4H-SiC(0001) with an overlayer of Al2O3, Si atom (bonded to 4 C at 1.87 to 1.94 Å; 3.0 Å from the defect's centre; 3.4 Å into the 4H-SiC from the interface at the Si face (0001) of 4H-SiC) at interstitial H (charge +1; 4.6 Å into the 4H-SiC from the interface at the Si face (0001) of 4H-SiC) in a stack by PBEsol ΔSCF on HSE06 geometries (remark: atoms' shifts narrowly missed their lab check; one small model of the interface; the frozen core made Si's shifts 12% too large in test molecules) → Si 2p XPS peak shift toward higher binding energy relative to the mean line inside defect-free 4H-SiC 0.83 eV, Si 2p initial-state shift with respect to the average binding energy in the interior of the 4H-SiC without the defect 0.80 eV, Si 2p binding energy shift due to final-state effects, relative to the average inside the 4H-SiC with the defect absent 0.03 eV
Si3N4/Si(001) stack, Si atom (bonded to 4 Si at 2.32 to 2.37 Å; 3.2 Å from the defect's centre; 7.9 Å into the Si from the other interface) at interstitial H (charge +1; 8.3 Å into the Si from the interface) in a stack by r2SCAN ΔSCF on HSE06 geometries (remark: atoms' shifts narrowly missed their lab check; one small model of the interface; the frozen core made Si's shifts 12% too large in test molecules) → ΔBE (Si 2p, same atom, with defect minus without) 0.42 eV
Al2O3 on Si(001), Si atom (bonded to 1 P at 2.29 Å and 3 Si at 2.36 to 2.44 Å; bonded to the added P; 1.7 Å into the Si from the interface) at a Si dangling bond (backed by three Si) with P in place of the Si (charge 0; 0.7 Å into the Si from the interface) in a stack by HSE06 ΔSCF (remark: atoms' shifts narrowly missed their lab check; one small model of the interface; the frozen core made Si's shifts 12% too large in test molecules) → Si 2p CLS vs. the average BE inside defect-free Si 0.50 eV
polar-oriented GaN with SiO2 overlayers, Si atom (bonded to 4 O at 1.61 to 1.63 Å; 2.9 Å from the defect's centre; 5.3 Å into the amorphous SiO2 from the interface at the N face (000-1) of GaN) at an O vacancy (charge +2; 2.7 Å into the amorphous SiO2 from the interface at the N face (000-1) of GaN) in a stack by PBEsol ΔSCF on HSE06 geometries (remark: atoms' shifts narrowly missed their lab check; one small model of the interface; the frozen core made Si's shifts 12% too large in test molecules) → ΔBE (Si 2p, same atom, with defect minus without) 0.69 eV, Si 2p initial-state shift referenced to the same atom without the defect 0.61 eV, final-state contribution to the Si 2p core-level shift relative to the same atom without the defect 0.08 eV
nitrided SiO2 on the polar faces of 4H-SiC, Si atom (bonded to 3 C at 1.87 to 1.90 Å; 3.2 Å from the defect's centre; 0.8 Å into the 4H-SiC from the interface at the Si face (0001) of 4H-SiC) at an O vacancy with added H (charge 0; spin moment 1 μB; 1.6 Å into the amorphous SiO2 from the interface at the Si face (0001) of 4H-SiC) in a stack by r2SCAN ΔSCF on HSE06 geometries (remark: atoms' shifts narrowly missed their lab check; one small model of the interface; the mean of any spin-split line; a lower structure may be missing; the frozen core made Si's shifts 12% too large in test molecules) → ΔBE (Si 2p, same atom, with defect minus without) -0.73 eV
SiO2 on Si(110), Si atom (bonded to 3 O at 1.62 to 1.64 Å and 1 Si at 2.54 Å; 1.4 Å from the defect's centre; 2.2 Å into the amorphous SiO2 from the interface) at an O vacancy (charge 0; 0.9 Å into the amorphous SiO2 from the interface) in a stack by r2SCAN ΔSCF on HSE06 geometries (remark: atoms' shifts narrowly missed their lab check; one small model of the interface; the frozen core made Si's shifts 12% too large in test molecules) → ΔBE (Si 2p, same atom, with defect minus without) -0.82 eV
pseudomorphic Si0.5Ge0.5 on Si(001), Si atom (bonded to 3 Si at 2.33 to 2.34 Å and 1 Ge at 2.38 Å; 2.6 Å from the defect's centre; 0.7 Å into the Si from the interface) at interstitial H (charge -1; 0.5 Å into the Si from the interface) in a stack by PBEsol ΔSCF on HSE06 geometries (remark: atoms' shifts narrowly missed their lab check; one small model of the interface; the frozen core made Si's shifts 12% too large in test molecules; includes this model's interface dipole) → Si 2p core-level shift relative to the mean binding energy inside defect-free Si0.5Ge0.5 -0.41 eV, Si 2p initial-state shift with respect to the average binding energy in the interior of the Si0.5Ge0.5 without the defect -0.42 eV, Si 2p final-state shift vs. the average peak position in the interior of the pristine Si0.5Ge0.5 0.01 eV
monoclinic HfO2(001) film on an amorphous SiO2 substrate, Si atom (bonded to 4 O at 1.59 to 1.74 Å; 0.0 Å from the defect's centre; 0.6 Å into the amorphous SiO2 from the interface) at a regular Si atom (as a self-trapping site) (charge +2; 0.6 Å into the amorphous SiO2 from the interface) in a stack by HSE06 ΔSCF (remark: atoms' shifts narrowly missed their lab check; one small model of the interface; the frozen core made Si's shifts 12% too large in test molecules) → Si 2p chemical shift from the average binding energy in the bulk-like region of the amorphous SiO2 in the absence of the defect 0.88 eV
cubic Y2O3, nearest-neighbor Si_Y–Zr_Y pair, charge 0, on the Y site with 6 O at 2.25 to 2.33 Å, atom: Si with 3 O at 1.70 to 1.71 Å and 3 Y at 2.91 to 3.02 Å, part of the defect by HSE06 ΔSCF on r2SCAN geometries (remark: such values missed their lab check; the frozen core may make Si's shifts 10 to 20% too large) → Si 2p XPS chemical shift vs. Si on the Y site (q = +1) -1.67 eV
Si0.75Ge0.25(001)/SiO2 heterostructure with the Si0.75Ge0.25 epitaxially strained to Si, Si atom (bonded to 3 O at 1.61 to 1.65 Å and 1 Si at 2.52 Å; 1.3 Å from the defect's centre; 5.6 Å into the amorphous SiO2 from the other interface) at an O vacancy (charge 0; 5.6 Å into the amorphous SiO2 from the interface) in a stack by r2SCAN ΔSCF on HSE06 geometries (remark: atoms' shifts narrowly missed their lab check; one small model of the interface; the alloy is an ordered stand-in; the frozen core made Si's shifts 12% too large in test molecules) → ΔBE (Si 2p, same atom, with defect minus without) -0.68 eV
amorphous InGaZnO4 with an amorphous SiO2 overlayer (model #2), Si atom (bonded to 4 O at 1.58 to 1.78 Å; 2.8 Å from the defect's centre; 5.4 Å into the amorphous SiO2 from the interface) at an O vacancy (charge +2; 5.7 Å into the amorphous SiO2 from the interface) in a stack by HSE06 ΔSCF (remark: atoms' shifts narrowly missed their lab check; one small model of the interface; atoms move off their sites; the frozen core made Si's shifts 12% too large in test molecules) → Si 2p chemical shift from the average binding energy in the bulk-like region of the amorphous SiO2 in the absence of the defect 2.51 eV
SiO2 on Si3N4, Si atom (bonded to 3 N at 1.75 to 1.79 Å and 1 Si at 2.42 Å; 1.5 Å from the defect's centre; 0.5 Å into the amorphous Si3N4 from the interface) at an O vacancy (charge -1; spin moment 1 μB; 0.3 Å into the amorphous Si3N4 from the interface) in a stack by r2SCAN ΔSCF on HSE06 geometries (remark: atoms' shifts narrowly missed their lab check; one small model of the interface; the mean of any spin-split line; the carrier is trapped on other atoms nearby; the frozen core made Si's shifts 12% too large in test molecules) → Si 2p chemical shift from the average binding energy in the bulk-like region of the amorphous Si3N4 in the absence of the defect -0.54 eV
ZrO2/SiO2 bilayer on (001) silicon, Si atom (bonded to 1 H at 1.48 Å, 2 O at 1.62 to 1.63 Å and 1 Si at 2.38 Å; bonded to the added H; 0.2 Å into the amorphous SiO2 from the Si/SiO2 interface at the channel's upper face) at interstitial H (charge 0; spin moment 1 μB; 1.3 Å into the amorphous SiO2 from the Si/SiO2 interface at the channel's upper face) in a stack by r2SCAN ΔSCF on HSE06 geometries (remark: atoms' shifts narrowly missed their lab check; one small model of the interface; the mean of any spin-split line; the frozen core made Si's shifts 12% too large in test molecules) → ΔBE (Si 2p, same atom, with defect minus without) 0.30 eV
ZrSiO4 in I41/amd, F on O's site next to La on Zr's site, charge 0, atom: Si with 3 O at 1.59 Å and 1 F at 1.65 Å, 1.7 Å from the defect by PBEsol ΔSCF on r2SCAN geometries (remark: such values missed their lab check; the frozen core may make Si's shifts 10 to 20% too large) → E_B(Si 2p) − E_B(Si 2p, perfect crystal) 0.88 eV